DFT results

With DFT-r2SCAN, we obtain for Zn₂LaMgGe₂ [P3̄m1] a resistivity at 300 K of 25.2 μΩ cm.
With DFT-PBEsol, we obtain for NbHfN₂ [P6₃/mmc] a resistivity at 300 K of 46.6 μΩ cm.
Calculations on Al₆LuY [P6̄m2] with DFT-r2SCAN yield a resistivity at 300 K of 16.3 μΩ cm.
Calculations on Mo₂TiNb [F4̄3m] with DFT-PBEsol yield a resistivity at 300 K of 11.2 μΩ cm.